Simulation summary

## S5 Sn2 Te3 Ti2 (space group Pm, #6)
PBE+D3(BJ) results
mean density of states in a window of roughly ±0.4 eV centred on EF: 0.370 states/eV per atom